Computed values

| crystal | space group | case | functional | remark | result |
|---|---|---|---|---|---|
| monoclinic HfO$_{2}$ | P2$_{1}$/c | complex of La replacing Hf and Zr replacing Hf ($\mathrm{La_{Hf}}$–$\mathrm{Zr_{Hf}}$), charge +1, spin 1, about C1 symmetry | r²SCAN on HSE06 geometries | - | net spin on all the Hf atoms -0.04 electrons; net spin on all the La atoms 0.04 electrons; net spin on all the O atoms 2.03 electrons; net spin on all the Zr atoms -0.02 electrons |
| ordered Hf$_{0.5}$Zr$_{0.5}$O$_{2}$ | Pc | complex of Mg replacing Hf and Y replacing Hf ($\mathrm{Mg_{Hf}}$–$\mathrm{Y_{Hf}}$), polar orthorhombic phase, Hf and Zr in alternate (001) planes, charge 0, spin 1/2, about C1 symmetry | PBEsol on HSE06 geometries | a lower, rearranged state exists | net spin on all the Hf atoms 0.00 electrons; net spin on all the Mg atoms 0.00 electrons; net spin on all the O atoms 1.02 electrons; net spin on all the Y atoms 0.00 electrons; net spin on all the Zr atoms -0.02 electrons |